First-principles data

HSE06 on r2SCAN geometries run on amorphous form of InGaZnO4, O atom (bonded to 1 In and 2 Ga; 3.40 Å from the defect) at interstitial H (charge +1; as a hydroxyl; nearest metals Ga at 2.4 Å, Ga at 2.7 Å, Zn at 2.7 Å, Ga at 2.8 Å and Ga at 3.2 Å) (remark: such values missed their lab check; a learned potential made the glass; includes a lasting rearrangement of the glass) finished: quadrupole coupling C_Q of ¹⁷O = 5.31 MHz